gaseous Co(tBu-dad)⁻, quintet, anion of: (1,4-di-tert-butyl-1,4-diazabutadiene)cobalt by ωB97X-D3(BJ) (remark: a ground state's spin is unsure) -> Hirshfeld charge on the Co atom -0.04 e, Hirshfeld charge on the 1,4-di-tert-butyl-1,4-diazabutadiene ligand -0.96 e, Hirshfeld spin population on the Co atom 3.45, Hirshfeld spin population on the 1,4-di-tert-butyl-1,4-diazabutadiene ligand 0.55
gaseous WSF, name: fluorosulfidotungsten by r2SCAN-D4//ωB97X-D3(BJ) (remark: not checked against measurements; a ground state's spin is unsure) -> adiabatic electron affinity 1.59 eV, anion vertical detachment energy 1.69 eV
4H-SiC [P63mc], W_Si, in its lowest form at each charge by DD-r2SCAN (remark: not checked against measurements) -> transition level above valence band (+1/0) 1.75 eV, pressure coefficient of the transition level's height above the valence band (+1/0) 9 meV/GPa, pressure coefficient of the transition level's depth below the conduction band (+1/0) -6 meV/GPa [experiment: SiC (4H, P63mc): defect level below the conduction band 1.45 eV (for W, deep donor (+/0), approximate optical photoionization threshold, photo-induced absorption threshold)]
(-111) facet of monoclinic HfO2 hydroxylated to 2.3 terminal and 2.3 bridging OH sites per nm², band of the torsion of OH bonded to Hf (mixed with the Hf-O stretch of OH bonded to Hf; one mode per cell) at the reacting site before the step O-H* + SiMe2(NMe2)2 → O-SiMe2(NMe2)* + HNMe2, 1.3 nm² cell by r2SCAN+rVV10 (remark: such values missed their lab check in r2SCAN+rVV10) -> harmonic wavenumber 533 cm-1
amorphous HfO2 and amorphous SiO2 between TiN(001) electrodes with 1.7 more O per nm², Ti atom (bonded to 5 N at 2.08 to 2.15 Å and 1 O at 2.14 Å; bonded to the added O; 2.1 Å into the electrode from the electrode's outer plane against the amorphous SiO2) at O on N's site (4.2 Å into the electrode from the electrode's outer plane against the amorphous HfO2) in a stack by PBEsol ΔSCF on r2SCAN geometries (remark: atoms' shifts narrowly missed their lab check; one small model of the interface) -> core-level Ti 2p binding-energy shift (relative to the same atom without the defect) -0.02 eV, initial-state part of the Ti 2p shift (relative to the same atom without the defect) 0.06 eV, final-state (screening) part of the Ti 2p shift (relative to the same atom without the defect) -0.08 eV
reaction Ti(CH3CH(CH3)O)N* → TiN* + CH3CH(CH3)O* on N/Ti-terminated TiN(100) by harmonic transition-state theory on optB88-vdW//rev-vdW-DF2 (remark: the same calculation in rev-vdW-DF2 missed its lab check on barriers) -> log10 of the forward rate constant in s⁻¹ (200 °C) -4.3, log10 of the forward rate constant in s⁻¹ (300 °C) -1.3, log10 of the forward rate constant in s⁻¹ (400 °C) 0.8, log10 of the backward rate constant in s⁻¹ (300 °C, per site at unit coverages) 8.5
gaseous AsCl2(OtBu), name: (tert-butoxy)dichloroarsine by binary-encounter-Bethe (BEB) theory on Hartree-Fock orbitals with an ωB97M-V threshold (remark: not checked against measurements) -> electron-impact ionization rate coefficient (Maxwellian electrons, kT = 2 eV) 2.8e-16 m³/s, electron-impact ionization rate coefficient (Maxwellian electrons, kT = 3 eV) 2.9e-15 m³/s, electron-impact ionization rate coefficient (Maxwellian electrons, kT = 5 eV) 2.2e-14 m³/s, electron-impact ionization rate coefficient (Maxwellian electrons, kT = 10 eV) 1.3e-13 m³/s
amorphous SiO2 with F (rearranged, 1.4 HF adsorbed per nm²), reaction HF(g) → HF(surface, split or whole), 1.45 nm² cell by HSE06//r2SCAN+rVV10 (remark: not checked against measurements; a rebuilt layer, which a real surface needn't reach; one patch of a glass that a learned potential made) -> mean reaction energy (from zero up to this coverage) -0.78 eV, mean reaction energy (from 0.7 per nm² up to this coverage) -0.61 eV
In2O3 (Ia-3) with H on 2.08% of the O sites (9.5×10²⁰ cm⁻³), periodic array of neutral dopants, at the undoped r2SCAN lattice, no spin-orbit coupling by TASK on r2SCAN geometries (remark: not checked against measurements) -> Fermi level above the conduction band edge (undoped host with as many electrons in jellium) 1.119 eV
the gas-phase dissociation YBr → Y + Br by ωB97M-V//ωB97X-D3(BJ) (remark: not checked against measurements; includes a large, rough spin-orbit shift; an atom's spin-orbit lowering may be too small) -> bond dissociation energy at 0 K 4.44 eV
SiClI3 adsorbed on Ru/Si-terminated CsCl-type RuSi(110) by r2SCAN+rVV10//rev-vdW-DF2 (remark: the same calculation in rev-vdW-DF2 missed its lab check on binding energies; some starts fell apart, so it may be short-lived) -> harmonic free energy of adsorption at 10 Pa (200 °C) 0.04 eV, harmonic free energy of adsorption at 10 Pa (300 °C) 0.31 eV, harmonic free energy of adsorption at 10 Pa (400 °C) 0.57 eV
organosilicate glass (SiCOH) with one methyl group to three Si (modelled as Si30C10O55H30), one Xe atom, at one cell's bottleneck, centred 1.46 Å from the nearest atom of the undisturbed glass, closest contact Xe to H 2.86 Å by r2SCAN+rVV10 (remark: not checked against measurements; the glass is a bond-switching model) -> barrier to permeation (highest point of the easiest path through the glass, relative to the free gas) 1.01 eV, barrier to diffusion (highest point of the easiest path through the glass, relative to the lowest site) 1.36 eV, zero-point correction to the barrier to permeation 0.01 eV
ordered Hf0.5Zr0.5O2 [Pc], N_i diffusion, an ordered alloy, path: the lowest for long-range travel along one line, charge -3 by PBEsol (remark: not checked against measurements) -> migration barrier 1.15 eV
(111) surface of silicon with one H atop every top-layer Si atom, etch step (*Si)3SiH + HF(g) → (*Si)3SiF + H2(g) (HF replacing H), 1.15 nm² cell by ωB97M-V//r2SCAN+rVV10 with a CCSD(T) cluster correction (remark: not checked against measurements) -> adsorption energy before reaction (negative if bound) -0.10 eV, reaction energy (from the separated reactants to the separated products) -0.91 eV, reaction energy (from the separated reactants to the adsorbed products, before desorption) -0.96 eV, desorption energy of the gaseous product 0.05 eV
amorphous Si3N4 with 4.3 NH2 and 4.3 NH per nm², tetrakis(tert-butoxo)hafnium adsorbed on a full inhibitor layer of acetic acid (bound by AcOH + NH2* → C2H3O2* + NH3; 4.3 per nm²), 1.16 nm² cell, gas at 10 Pa by transition-state theory on optB88-vdW//r2SCAN+rVV10 (remark: not checked against measurements; crowded by its periodic images; one patch of a glass that a learned potential made; the slab has a lower form; with estimated vibrations) -> log10 of the equilibrium fractional coverage by the intact molecule, ignoring reactions (250 °C) -5.0
pyrite PtP2 by RPBE//rev-vdW-DF2 (remark: not checked against measurements) -> formation energy (from solid Pt and black phosphorus) -0.7 eV per atom
P21/c ZrO2 with 3.12% of the cations replaced by Sr and 3.12% by Mo, stress-free, one quasi-random Zr30SrMoO64 cell by r2SCAN+rVV10 -> monoclinic angle 98.9 degrees, volume per cation site 35.13 Å³
Cu2O(100) model of the Cu native oxide, with 5.6 bridging OH sites per nm², reaction Ru(EtCp)2 → C14H17Ru* + H* (by C-H scission; Ru(EtCp)2 = bis(ethylcyclopentadienyl)ruthenium) at a full inhibitor layer of butylphosphonic acid (bound by BuPO3H2 + OH* → PC4H10O3* + H2O; 5.6 per nm²), less one molecule per cell,, 1.43 nm² cell, gas at 10 Pa by transition-state theory on rev-vdW-DF2//r2SCAN+rVV10 (remark: not checked against measurements; a surface atom is drawn up, over an unknown barrier; from a constrained structure, not a true saddle; the final products' energy is unknown; the reference layer relaxed to a lower form; with estimated vibrations) -> log10 of the net rate per site in s⁻¹, ignoring competing reactions (150 °C) -34.4, log10 of the net rate per site in s⁻¹, ignoring competing reactions (250 °C) -27.9, log10 of the net rate per site in s⁻¹, ignoring competing reactions (350 °C) -23.5
P21/c-phase ZrO2 with 6.25% of the cation sites taken by Nb and 3.12% of the anion sites taken by N, stress-free, one quasi-random Zr30Nb2O62N2 cell by r2SCAN+rVV10 -> mean static permittivity (at fixed strain) 20.8, lowest principal static permittivity (at fixed strain) 16.4, middle principal static permittivity (at fixed strain) 22.4, highest principal static permittivity (at fixed strain) 23.5
the gas-phase reaction BMe2(OMe) → BHMe2 + HCHO by CCSD(T)//PBE0-D3(BJ) (remark: not checked against measurements) -> reaction enthalpy at 298 K 229.9 kJ/mol
O interstitial in amorphous In-Ga-Zn-O (In:Ga:Zn = 1:1:2), at a site where it rests at charge 0 as a peroxide ion, with O bonded to Ga at 2.13 Å, Zn at 2.16 Å, In at 2.22 Å, and O bonded to Ga at 1.91 Å, Zn at 2.10 Å, Zn at 2.11 Å by HSE06 (relaxed in HSE06) (remark: a learned potential made the glass; not checked against measurements, and a related check on crystals missed; one site in one model; includes a lasting rearrangement of the glass) -> effective correlation energy U -0.57 eV
dissociation of adsorbed SiH3N(CH3)2 into adsorbed SiH2N(CH3)2 and an adsorbed H atom on Ni-terminated δ-Ni2Si(100) (axes b < a < c) by harmonic transition-state theory on optB88-vdW//rev-vdW-DF2 (remark: the same calculation in rev-vdW-DF2 missed its lab check on barriers; it probably has a faster way to split) -> log10 of the forward rate constant in s⁻¹ (200 °C) 12.6, log10 of the forward rate constant in s⁻¹ (300 °C) 12.8, log10 of the forward rate constant in s⁻¹ (400 °C) 13.0, log10 of the backward rate constant in s⁻¹ (300 °C, per site at unit coverages) 9.0, log10 of the reaction probability per collision from the gas (300 °C) 0.0
the reaction acac* + H2O2* → Hacac* + OOH* on Ir(111), Hacac: acetylacetone (enol), acac: acetylacetonate by r2SCAN+rVV10//rev-vdW-DF2 (remark: not checked against measurements) -> reaction energy (each species adsorbed separately) 0.06 eV
gas-phase oxidative addition of SiH2Cl2 to Ru(CO)3 to form Ru(SiH2Cl)Cl(CO)3 by PBE0-D3(BJ)//ωB97X-D3(BJ) (remark: the same calculation in ωB97M-V missed its lab check on transition metals' reaction enthalpies) -> reaction enthalpy at 298 K -172.0 kJ/mol
third transition state for Ga–As bond cleavage in Ga(OH)2(H2O)-AsH2 (GaAs cluster model) by H3PO4 in water, 1 further explicit water, etchant at 1 mol/L, a path on which the metal first binds the new group; at this point: Ga-As breaks by ωB97M-V/SMD//B3LYP-D4 -> Ga-As Wiberg bond order (bond to the leaving group) 0.28, intrinsic atomic orbital charge on the central Ga 1.30 e, intrinsic atomic orbital charge on the leaving As 0.23 e
gas-phase bond fission of TaHCl2 yielding TaHCl + Cl by PBE0-D3(BJ)//ωB97X-D3(BJ) (remark: not checked against measurements; a ground state's spin is unsure) -> bond dissociation energy at 0 K 5.23 eV
wurtzite AlN with La on 8.33% of the cation sites, with the dopants confined to every second basal plane, stress-free, Al44La4N48 cell by HSE06 (remark: the same calculation in r2SCAN+rVV10 missed its lab check) -> electromechanical coupling kt² 4.8 %
an isolated pair of neutral Fe and Nb atoms, lowest electronic state found, head-on collision, by centre-of-mass energy by scalar-relativistic LDA (remark: not checked against measurements) -> distance of closest approach (at 1000 eV) 0.592 Å, distance of closest approach (at 3000 eV) 0.4124 Å
amorphous multicomponent oxide with In, Ga and Zn cations in a mole ratio of 2:1:3, O atom (bonded to 1 In, 1 Ga and 1 Zn; 3.30 Å from the defect) at an O vacancy holding one H (charge -1; as H on metal; the missing O was bonded to 1 In and 2 Zn; nearest metals Zn at 1.9 Å, Zn at 2.2 Å, In at 2.4 Å, In at 2.8 Å and Zn at 3.1 Å) by r²SCAN (remark: such values missed their lab check; a learned potential made the glass; it may ionize in a larger cell; metals trap two of the electrons, and in HSE06 such forms are almost never as stable as charge +1; the sign means little, as η is near 1) -> quadrupole coupling C_Q of ¹⁷O 4.52 MHz, field-gradient asymmetry η 0.92
amorphous Al2O3 with 7.2×10¹⁴ OH/cm², reaction W(CO)6 → W(CO)5* + CO, 1.11 nm² cell, gas at 10 Pa by transition-state theory on ωB97M-V//r2SCAN+rVV10 (remark: r2SCAN+rVV10 missed its lab check on sticking probabilities; includes a surface proton's move; one patch of a glass that a learned potential made; other bonds change too; the slab has a lower form) -> log10 of the net rate per site in s⁻¹, ignoring competing reactions (150 °C) -8.4, log10 of the net rate per site in s⁻¹, ignoring competing reactions (250 °C) -6.9, log10 of the net rate per site in s⁻¹, ignoring competing reactions (350 °C) -5.9, log10 of the net rate per site in s⁻¹, ignoring competing reactions (450 °C) -5.1
short-circuited TiN(111)/Hf0.5Zr0.5O2(001)/TiN(111) capacitor with a polar Pca2_1 film and Ti-terminated electrodes, 8 cation planes thick, ordered alloy, rock-salt TiN strained to fit the film, abrupt single-domain model, polarization counted from cubic fluorite by r2SCAN+rVV10 (remark: this method missed its lab check; includes any change in the interface's bonding) -> change in the electron barrier on polarization switching (pointing away from the electrode minus toward it) 0.34 eV, change in the electron barrier on polarization switching (pointing away from the electrode minus toward it, scaled to a thick film) 0.38 eV, effective screening length 0.031 Å
gas-phase dissociation SnCl2(NMe3)⁺ → SnCl2 + NMe3⁺ by ωB97M-V//ωB97X-D3(BJ) (remark: not checked against measurements) -> dissociation energy at 0 K 0.54 eV